Computed values

Compound & Case & Method & Remark & Result \\
\hline
silicon (111) surface, initially bare with a (2×2) adatom and rest-atom structure, with 1.3 × 10¹⁴ Br atoms/cm² adsorbed & reaction Br(g) → Br(surface), 1.53 nm² cell & r2SCAN+rVV10 & this method missed its lab check on metals & average ΔE of reaction over the coverage range from zero to the present coverage -3.60 eV \\
S-adsorbed ZrN(100) (θ = 2.4 S/nm², initially adsorbate-free surface) & reaction S(g) → S(surface), 0.84 nm² cell & r2SCAN+rVV10 & not checked against measurements & average ΔE of reaction over the coverage range from zero to the present coverage -4.96 eV \\
copper (100) surface, bare before adsorption, with 7.9 × 10¹⁴ S atoms/cm² adsorbed & reaction H2S(g) → S(surface) + H2(g), 1.01 nm² cell & rev-vdW-DF2//r2SCAN+rVV10 & r2SCAN+rVV10 missed its lab check & average ΔE of reaction over the coverage range from zero to the present coverage -1.22 eV \\
I-adsorbed InP(110) (θ = 4.1 I/nm², initially adsorbate-free surface) & reaction HI(g) → I(surface) + 1/2 H2(g), 1.47 nm² cell & RPBE//r2SCAN+rVV10 & r2SCAN+rVV10 missed its lab check on metals; a rebuilt layer, which a real surface needn't reach & average ΔE of reaction over the coverage range from zero to the present coverage -0.86 eV \\
ruthenium (10$\bar{1}$0) surface, bare before adsorption, with 8.7 × 10¹⁴ N atoms/cm² adsorbed & reaction 1/2 N2(g) → N(surface), 0.92 nm² cell & RPBE//r2SCAN+rVV10 & r2SCAN+rVV10 missed its lab check; r2SCAN+rVV10's magnetism here may be an artefact & average ΔE of reaction over the coverage range from zero to the present coverage -0.16 eV; coverage-averaged reaction energy, 6.5 nm⁻² → this coverage 0.04 eV \\
HCl-exposed β-Si$_3$N$_4$(10$\bar{1}$0) with 4.5 NH$_2$/nm² and 4.5 NH/nm², after 6.0 HCl/nm² had adsorbed & reaction HCl(g) → HCl(surface, split or whole), 1.32 nm² cell & HSE06//r2SCAN+rVV10 & not checked against measurements & average ΔE of reaction over the coverage range from zero to the present coverage -0.92 eV; coverage-averaged reaction energy, 4.5 nm⁻² → this coverage -0.60 eV \\
HBr-covered Cu$_2$O(111) (4.8 HBr/nm², initially bare) & reaction HBr(g) → HBr(surface, split or whole), 1.24 nm² cell & r2SCAN+rVV10 & not checked against measurements; a rebuilt layer, which a real surface needn't reach & average ΔE of reaction over the coverage range from zero to the present coverage -2.01 eV; coverage-averaged reaction energy, 2.4 nm⁻² → this coverage -1.71 eV \\
reconstructed fluorinated h-La$_2$O$_3$(0001) with F, after substitution of 1.7 O nm⁻² by 2 F apiece & reaction O(surface) + F2(g) → 2 F(surface) + 1/2 O2(g), 1.20 nm² cell & RPBE//r2SCAN+rVV10 & not checked against measurements & average ΔE of reaction over the coverage range from zero to the present coverage -4.49 eV \\
H-saturated Ge(110) (one H bonded to each top Ge atom) after 2.9 HCl per nm² have been adsorbed & reaction HCl(g) → HCl(surface, split or whole), 1.36 nm² cell & rev-vdW-DF2//r2SCAN+rVV10 & r2SCAN+rVV10 missed its lab check on metals; a rebuilt layer, which a real surface needn't reach & average ΔE of reaction over the coverage range from zero to the present coverage -0.25 eV; coverage-averaged reaction energy, 2.2 nm⁻² → this coverage -0.05 eV \\
I-adsorbed TiN(100) (θ = 8.4 I/nm², initially adsorbate-free surface) & reaction HI(g) → I(surface) + 1/2 H2(g), 0.71 nm² cell & RPBE//r2SCAN+rVV10 & not checked against measurements & average ΔE of reaction over the coverage range from zero to the present coverage -0.54 eV \\
initially bare α-MoO3(010), after replacing 5.4 O per nm² by S & reaction O(surface) + H2S(g) → S(surface) + H2O(g), 1.29 nm² cell & rev-vdW-DF2//r2SCAN+rVV10 & not checked against measurements; the slab may be too thin & average ΔE of reaction over the coverage range from zero to the present coverage -0.15 eV; coverage-averaged reaction energy, 3.1 nm⁻² → this coverage -0.14 eV \\
HCl-dosed m-WO$_3$(001), initially clean, at an uptake of 1.8 HCl nm⁻² & reaction HCl(g) → HCl(surface, split or whole), 1.08 nm² cell & r2SCAN+rVV10 & not checked against measurements & average ΔE of reaction over the coverage range from zero to the present coverage -0.92 eV; coverage-averaged reaction energy, 0.9 nm⁻² → this coverage -1.13 eV \\
initially bare Pd(100), after adsorbing 6.6 Cl per nm² & reaction 1/2 Cl2(g) → Cl(surface), 1.21 nm² cell & rev-vdW-DF2//r2SCAN+rVV10 & r2SCAN+rVV10 missed its lab check; its electronic state is in doubt; r2SCAN+rVV10's magnetism here may be an artefact & average ΔE of reaction over the coverage range from zero to the present coverage -1.75 eV; coverage-averaged reaction energy, 3.3 nm⁻² → this coverage -1.45 eV \\
restructured form of adsorbate-free C54-TiSi$_2$(001) after adsorbing 11.5 F per nm² & reaction 1/2 F2(g) → F(surface), 1.57 nm² cell & RPBE//r2SCAN+rVV10 & not checked against measurements; a rebuilt layer, which a real surface needn't reach & average ΔE of reaction over the coverage range from zero to the present coverage -3.84 eV; coverage-averaged reaction energy, 7.7 nm⁻² → this coverage -3.77 eV \\
initially bare GaAs(110), after adsorbing 13.3 H per nm² & reaction H(g) → H(surface), 1.35 nm² cell & RPBE//r2SCAN+rVV10 & r2SCAN+rVV10 missed its lab check on metals; a rebuilt layer, which a real surface needn't reach & average ΔE of reaction over the coverage range from zero to the present coverage -2.15 eV \\
F-adsorbed HfN(100) (θ = 9.8 F/nm², initially adsorbate-free surface) & reaction 1/2 F2(g) → F(surface), 0.81 nm² cell & rev-vdW-DF2//r2SCAN+rVV10 & not checked against measurements; a rebuilt layer, which a real surface needn't reach; r2SCAN+rVV10's magnetism here may be an artefact & average ΔE of reaction over the coverage range from zero to the present coverage -4.88 eV; coverage-averaged reaction energy, 7.4 nm⁻² → this coverage -4.68 eV \\
rhodium (111) surface, bare before adsorption, with 4.0 × 10¹⁴ O atoms/cm² adsorbed & reaction 1/2 O2(g) → O(surface), 0.75 nm² cell & rev-vdW-DF2//r2SCAN+rVV10 & r2SCAN+rVV10 missed its lab check; r2SCAN+rVV10's magnetism here may be an artefact & average ΔE of reaction over the coverage range from zero to the present coverage -2.19 eV; coverage-averaged reaction energy, 1.3 nm⁻² → this coverage -2.17 eV \\
initially bare W(100), after adsorbing 15.0 F per nm² & reaction HF(g) → F(surface) + 1/2 H2(g), 0.80 nm² cell & r2SCAN+rVV10 & this method missed its lab check; r2SCAN+rVV10's magnetism here may be an artefact & average ΔE of reaction over the coverage range from zero to the present coverage -1.68 eV \\
SrTiO$_3$(001) (tetragonal, TiO$_2$-terminated), starting from the bare surface, with 7.4 O per square nanometre exchanged for 2 Cl apiece & reaction O(surface) + Cl2(g) → 2 Cl(surface) + 1/2 O2(g), 1.21 nm² cell & rev-vdW-DF2//r2SCAN+rVV10 & not checked against measurements; a rebuilt layer, which a real surface needn't reach & average ΔE of reaction over the coverage range from zero to the present coverage -0.39 eV \\
diamond(100) slab with Cl surface coverage of 19.8 atoms per square nanometre, built from the bare (2×1) surface with symmetric dimers & reaction HCl(g) → Cl(surface) + 1/2 H2(g), 1.01 nm² cell & r2SCAN+rVV10 & this method missed its lab check on metals; a rebuilt layer, which a real surface needn't reach; r2SCAN+rVV10's magnetism here may be an artefact & average ΔE of reaction over the coverage range from zero to the present coverage 0.17 eV \\
initially bare rutile SnO2(110), after replacing 4.7 O per nm² by S & reaction O(surface) + 1/2 S2(g) → S(surface) + 1/2 O2(g), 1.29 nm² cell & RPBE//r2SCAN+rVV10 & not checked against measurements; sensitive to the slab's thickness & average ΔE of reaction over the coverage range from zero to the present coverage 1.23 eV \\
OH-terminated MgO(111) (initial bridging hydroxyl density 13.1 nm⁻²) with HCl adsorbed at a coverage of 8.7 nm⁻² & reaction HCl(g) → HCl(surface, split or whole), 0.92 nm² cell & r2SCAN+rVV10 & not checked against measurements; a rebuilt layer, which a real surface needn't reach & average ΔE of reaction over the coverage range from zero to the present coverage -0.82 eV; coverage-averaged reaction energy, 6.6 nm⁻² → this coverage -0.68 eV \\
molybdenum (211) surface, bare before adsorption, with 16.5 × 10¹⁴ Br atoms/cm² adsorbed & reaction Br(g) → Br(surface), 0.97 nm² cell & r2SCAN+rVV10 & this method missed its lab check; a rebuilt layer, which a real surface needn't reach; r2SCAN+rVV10's magnetism here may be an artefact & average ΔE of reaction over the coverage range from zero to the present coverage -2.87 eV \\
iridium (100) surface, bare before adsorption, with 0.9 × 10¹⁴ O atoms/cm² adsorbed & reaction H2O(g) → O(surface) + H2(g), 1.18 nm² cell & rev-vdW-DF2//r2SCAN+rVV10 & r2SCAN+rVV10 missed its lab check & average ΔE of reaction over the coverage range from zero to the present coverage 0.37 eV \\